Calculated properties

We ran HSE on an arsenic dopant on a gallium site (As_{Ga}) in GaN (charge +1, spin 1/2, about C3v symmetry, nucleus: N with 1 As at 1.91 Å and 3 Ga at 1.99 to 2.01 Å, 3.36 Å from the atom with the most spin, mean of 3 alike) (remark: this charge is never the stable one) and found that its ¹⁴N A-tensor eigenvalue of smallest magnitude is 42.5 MHz, its nitrogen-14 hyperfine interaction tensor eigenvalue with the middle absolute value is 42.5 MHz, its largest-magnitude principal value of the ¹⁴N hyperfine tensor is 58.7 MHz and its core-polarization contribution to the ¹⁴N isotropic hyperfine coupling constant is -4.49 MHz.
When an interfacial Si dangling bond (C₃ back-bonds) at nitrided SiO₂ on polar 4H-SiC (0.7 Å into the 4H-SiC from interface 1, the Si face, (0001), of 4H-SiC against nitrided SiO2, total charge 0, reaction: Si• + H2O → Si-OH + H) is calculated with r²SCAN (remark: one path at one site in one model; the bonds that change differ from those named; not checked against measurements), the initial-state energy, E_IS, with the lone neutral dangling bond and H₂O in the gas phase as the energy zero is -0.21 eV, the relative energy of the transition state (zero: separated neutral dangling bond and H₂O gas molecule) is 0.61 eV and the relative energy of the final state (zero: separated neutral dangling bond and H₂O gas molecule) is -0.20 eV.
We ran DD-RSH-CAM on a manganese dopant on a boron site (Mn_{B}) in h-BN (remark: this method missed its lab check on levels) and found that its emission linewidth at room temperature for hole capture by the -1 charge state is 0.61 eV.
We ran HSE06//r2SCAN+rVV10 on the removal of one surface atom as SiH(g) on Si₀.₅Ge₀.₅(100)-(2×1):H surface (one H on each dimer atom) with 1.6 O per nm² then adsorbed (lateral cell area of 1.23 nm²) (remark: not checked against measurements; a rebuilt layer, which a real surface needn't reach; an upper bound; one random arrangement of the alloy) and found that its removal energy at the easiest site found, with any ligands taken from the surface is 5.43 eV.
When a freestanding 1.85 nm (100) film of Ag (space group Fm-3m) (9 monolayers, 300 K, transport along [011]) is calculated with r²SCAN (remark: not checked against measurements), the ballistic-limit G/W (chemical potential shift Δμ = -0.2 eV) is 20.8 G₀/nm, the ballistic-limit G/W (chemical potential shift Δμ = -0.1 eV) is 20.6 G₀/nm, the ballistic-limit G/W (chemical potential shift Δμ = +0.1 eV) is 20.9 G₀/nm and the ballistic-limit G/W (chemical potential shift Δμ = +0.2 eV) is 21.5 G₀/nm.
When the Cu adatom on fcc Cu(331) (ideal cut) is calculated with r2SCAN + transition-state theory with r2SCAN vibrations (remark: this method missed its lab check), the log10 of the single-defect diffusivity transverse to [-110] in cm² s⁻¹ at 300 °C is -8.0, the log₁₀(δD_s,⊥ / cm³ s⁻¹) at 100 °C, perpendicular to [-110] is -24.1, the log₁₀(δD_s,⊥ / cm³ s⁻¹) at 300 °C, perpendicular to [-110] is -18.7 and the log₁₀(δD_s,⊥ / cm³ s⁻¹) at 400 °C, perpendicular to [-110] is -17.2.
When SiBrCl₂(a) → SiCl₂(a) + Br(a) on the Si-terminated (110) face of Mo₅Si₃ is calculated with rev-vdW-DF2 (remark: not checked against measurements), the reaction energy for separately adsorbed reactants and products is -0.98 eV.
We ran scalar-relativistic r2SCAN on a free pair of neutral germanium and lead atoms (lowest electronic state found, unrestricted calculation) and found that its expectation value of the S² operator with the atoms 0.8 Å apart is 0.00, its expectation value of the S² operator with the atoms 0.9 Å apart is 0.00, its expectation value of the S² operator with the atoms 1 Å apart is 0.00, its expectation value of the S² operator with the atoms 1.1 Å apart is 0.00, its expectation value of the S² operator with the atoms 1.2 Å apart is 0.00 and its expectation value of the S² operator with the atoms 1.3 Å apart is 0.00.
We ran PBE0-D3(BJ)//ωB97X-D3(BJ) on gaseous TiFCl (name: chlorofluorotitanium) (remark: not checked against measurements) and found that its vertical EA is 0.97 eV.
When V_{Ga}-mediated Si_{Ga} diffusion in GaAs (path: the lowest for long-range travel, charge -2) is calculated with GGA-PBEsol, the migration barrier is 2.14 eV.
When the second transition state in the aqueous cleavage of the Si-O bond of Si(CH3)(OH)2-OSiH3 (a cluster model of a low-k organosilicate) by HF with acetic acid (3 further explicit waters, etchant at 1 mol/L, its parts already together, associative path; at this point: H transfer) is calculated with ωB97M-V/SMD//B3LYP-D4, the Wiberg bond index (WBI) for the Si-O bond to the departing group is 0.55, the partial charge on the central Si from IAO population analysis is 1.82 e and the IAO charge on the leaving O is -1.02 e.
We ran r2SCAN-D4//ωB97X-D3(BJ) on the gas-phase dissociation GaMe2(CH2tBu) → GaMe(CH2tBu) + CH3 (remark: not checked against measurements) and found that its bond strength (BDE, 0 K) is 2.95 eV.
We ran optB88-vdW//r2SCAN+rVV10 on the reaction C4H11O3Si* + H* → C4H10 + H2O3Si* at a full inhibitor layer of butyltrihydroxysilane (bound by Si(nBu)(OH)3 + OH* → SiC4H11O3* + H2O; 3.6 per nm²) on amorphous Al₂O₃ with 7.2×10¹⁴ OH/cm² (lateral cell area: 1.11 nm²) (remark: r2SCAN+rVV10 missed its lab check on layers' densities and losses; one patch of a glass that a learned potential made; the slab has a lower form) and found that its ΔE_r (products adsorbed on the surface) is -0.46 eV, its ΔE_r (gaseous product desorbed) is 0.10 eV and its gaseous product desorption energy is 0.56 eV.
When the gas-phase reaction SiCl2(CH3)2 → SiCl2(CH2)(CH3) + H is calculated with r2SCAN-D4//PBE0-D3(BJ) (remark: not checked against measurements), the 298 K enthalpy of reaction is 409.4 kJ/mol.
We ran PBEsol ΔSCF on r2SCAN+rVV10 geometries on bare anatase TiO2(001) (remark: the real surface's full reconstruction is left out) and found that its bulk-like O 1s binding energy at about 4 Å depth (vacuum-level reference, calibrated using one measured line) is 535.24 eV.
When Mo(CO)6 adsorbed on a full inhibitor layer of 2,2,6,6-tetramethyl-3,5-heptanedione (enol) (bound by Hthd + NH2* → C11H19O2* + NH3; 1.7 per nm²), less one molecule per cell, on a-Si₃N₄ with 4.3 NH₂/nm² and 4.3 NH/nm² (lateral cell area: 1.16 nm²) is calculated with transition-state theory on ωB97M-V//r2SCAN+rVV10 (remark: not checked against measurements; one patch of a glass that a learned potential made; the reference layer relaxed to a lower form; the slab has a lower form; with estimated vibrations), the Arrhenius desorption activation energy of the intact molecule at 250 °C is 0.63 eV, the log10 of the molecular desorption rate constant in s⁻¹ at 150 °C is 8.9, the log10 of the molecular desorption rate constant in s⁻¹ at 250 °C is 10.4 and the log10 of the molecular desorption rate constant in s⁻¹ at 350 °C is 11.3.
When bare Si(111), with adatoms and rest atoms (2×2) is calculated with r2SCAN on r2SCAN+rVV10 geometries (remark: the real surface's full reconstruction is left out), the ε_∞,⊥ (thin-slab center, field along the surface normal) is 15.2.
We ran transition-state theory with Eckart tunneling on ωB97M-V//ωB97X-D3(BJ) on the gas-phase protolysis WOCl4 + (CH3)2NNH2 → WO(CH3N(CH3)NH)Cl3 + HCl (remark: this method missed its lab check on rates; overstated, as the saddle lies below the reactants) and found that its log₁₀ reaction probability per collision (100 °C, high-pressure limit) is -2.1, its log₁₀ reaction probability per collision (200 °C, high-pressure limit) is -3.0, its log₁₀ reaction probability per collision (300 °C, high-pressure limit) is -3.6 and its log₁₀ reaction probability per collision (400 °C, high-pressure limit) is -3.9.
When a C atom (bonded to 4 F) of gaseous carbon tetrafluoride (CF4) (isolated molecule) is calculated with PBEsol ΔSCF on r2SCAN+rVV10 geometries, the E_B(C 1s) (E_vac = 0, calibrated to one experimental line) is 301.40 eV and the C 1s binding energy shift relative to C bonded to 4 H in gas-phase CH₄ is 10.56 eV.
We ran HSE06-D3(BJ)//r2SCAN+rVV10 on the reaction O-H* + AlMe2(OiPr) → O-AlMe2* + iPrOH (AlMe2(OiPr) = isopropoxodimethylaluminium) on amorphous SiO₂ with 4.1×10¹⁴ OH/cm² (lateral cell area: 1.45 nm²) (remark: not checked against measurements; one patch of a glass that a learned potential made; the slab has a lower form) and found that its ΔE_r for forming the adsorbed products from the non-interacting reactants is -2.04 eV, its reaction energy between isolated reactants and isolated products is -1.17 eV and its gaseous product desorption energy is 0.87 eV.
When an In atom (bonded to 6 O; 2.77 Å from the defect) at interstitial H (charge -1; as a hydroxyl; nearest metals Ga at 2.3 Å, Ga at 2.4 Å, Ga at 2.5 Å, In at 2.5 Å and In at 2.8 Å) in amorphous In-Ga-Zn oxide (In:Ga:Zn = 2:3:1) is calculated with HSE06 on r2SCAN geometries (remark: such values missed their lab check, which had only other elements; a learned potential made the glass; it may ionize in a larger cell; metals trap two of the electrons, and in HSE06 such forms are almost never as stable as charge +1), the nuclear quadrupole interaction constant C_Q(¹¹⁵In) is -99 MHz.
We ran HSE on oxygen vacancy with 2 incorporated hydrogen atoms near the interface of amorphous HfO₂ on amorphous InGaZnO₄ (d_int = 5.7 Å (in a-HfO₂, from interface #1)) (remark: one site in one model; one charge is only metastable; this method missed its lab check) and found that its E(+2/0) − E_V, with E_V of amorphous InGaZnO₄ is 3.74 eV.
When the transition state for the gas-phase addition reaction MoOF₄ + H₂ → MoH(OH)F₄ (S = 0 pathway) is calculated with ωB97X-D3(BJ), the breaking H–H bond length is 1.16 Å, the Mayer bond order (MBO) of the H–H bond being broken is 0.28, the r(Mo–H) for the bond being formed is 1.83 Å, the Mayer bond order of the developing molybdenum–hydrogen bond is 0.69, the r(H–O) for the bond being formed is 1.17 Å and the Mayer bond order of the developing hydrogen–oxygen bond is 0.48.
We ran HSE06 (relaxed in HSE06) on interstitial F in amorphous In-Ga-Zn-O with an In:Ga:Zn atomic ratio of 1:1:4 (electron chemical potential at the CBM, ½F₂ as the reservoir) (remark: a learned potential made the glass; not checked against measurements) and found that its formation energy spread (1σ) over sites at charge -1 is 0.19 eV.
We ran optB88-vdW//rev-vdW-DF2 on an adsorbed I atom on the Si-terminated PtSi(011) surface (axes b < a < c) (remark: the same calculation in rev-vdW-DF2 missed its lab check on binding energies) and found that its adsorption free energy in the harmonic approximation at 200 °C and 10 Pa is -1.73 eV, its adsorption free energy in the harmonic approximation at 300 °C and 10 Pa is -1.53 eV and its adsorption free energy in the harmonic approximation at 400 °C and 10 Pa is -1.32 eV.
When an O atom (bonded to 1 Ga and 2 Zn; 3.27 Å from the defect) at an O vacancy (charge +2; the missing O was bonded to 2 Ga and 2 Zn; nearest metals Ga at 2.1 Å, Zn at 2.4 Å, Zn at 2.8 Å, Ga at 3.0 Å and Zn at 3.4 Å) in amorphous Ga-Zn-O with Ga:Zn = 1:2 is calculated with LAK on r2SCAN geometries (remark: such values missed their lab check; a learned potential made the glass; includes a lasting rearrangement of the glass), the C_Q(¹⁷O) is 4.88 MHz.
We ran r2SCAN+rVV10 on a regular Al-O bond near the interface of amorphous Al2O3 on amorphous SiO2 (0.6 Å into the amorphous Al2O3 from interface 1, total charge 0, reaction: Al-O + H2O → Al-OH + H-O) (remark: one path at one site in one model; the bonds that change differ from those named; an end point may not be fully relaxed; the path dips below its end; not checked against measurements) and found that its FS energy referenced to the separated reactants, neutral site and gas-phase H₂O is -0.41 eV.
When an O atom (neighbours In at 2.09 Å (which has 5 O), In at 2.14 Å (5 O), In at 2.22 Å (5 O), In at 2.32 Å (5 O); 2.66 Å from the defect) at an O vacancy (charge +2; the missing O was bonded to 3 In; nearest metals In at 2.3 Å, In at 2.5 Å, In at 2.7 Å, Ga at 3.2 Å and Ga at 3.6 Å) in amorphous InGaZnO4 of low density (4.75 g/cm³) (1 eV broadening, energy scale calibrated to ZnO's measured peak) is calculated with r2SCAN with half a core hole (remark: such values missed their lab check; a learned potential made the glass), the O K-edge XANES onset energy at σ = 0.25 Mb is 531.30 eV, the centre of gravity of the oxygen K-edge X-ray absorption spectrum over 528–548 eV is 538.31 eV, the E_peak (O K-edge XAS, peak 1 of 2) is 532.8 eV and the position of the 2nd of 2 oxygen K-edge absorption peaks is 538.5 eV.
We ran optB88-vdW//rev-vdW-DF2 on SiFI(a) → SiF(a) + I(a) on the Si-terminated (111) face of NiSi₂ (remark: not checked against measurements) and found that its reaction energy for separately adsorbed reactants and products is -0.12 eV.
When an Al atom (bonded to 5 O at 1.79 to 2.04 Å; 1.7 Å from the defect's centre; 2.0 Å into the amorphous Al2O3 from the interface) at an O vacancy (charge +2; 0.3 Å into the amorphous Al2O3 from the interface) in a stack of a-ZrO₂/a-Al₂O₃ stack is calculated with HSE06 ΔSCF (remark: atoms' shifts narrowly missed their lab check; one small model of the interface; includes a wider rearrangement of the stack; atoms move off their sites; the defect has rebonded away from its first site; the frozen core made Al's shifts 12% off in test molecules; not converged with the cell's size), the Al 2p binding energy shift relative to the average inside the defect-free amorphous Al₂O₃ is 0.50 eV.
We ran rev-vdW-DF2//r2SCAN+rVV10 on the reaction Cl* + H* → HCl (ligand's removal by adsorbed hydrogen; following HCl → Cl* + H*) on clean rhodium (111) surface (0.99 nm² slab cell) (remark: not checked against measurements; its electronic state is in doubt; r2SCAN+rVV10's magnetism here may be an artefact) and found that its net reaction energy to the desorbed, separated products is 1.82 eV, its reaction energy to the adsorbed products, before desorption is 1.50 eV and its ΔE_des of the gaseous product is 0.32 eV.
We ran RPBE//rev-vdW-DF2 on Al(CH3)3 adsorbed on Al-terminated θ-CuAl2(001) precovered with 2.2 hfac per nm² (1.83 nm² cell, hfac: hexafluoroacetylacetonate) (remark: the same calculation in rev-vdW-DF2 missed its lab check on clean surfaces; the layer rearranges into a lower form than its reference; the search may have missed a lower arrangement of the layer; the clean surface's cell may differ in width; it binds differently on the clean surface) and found that its adsorption energy difference from the bare surface (positive if weaker) is 0.43 eV.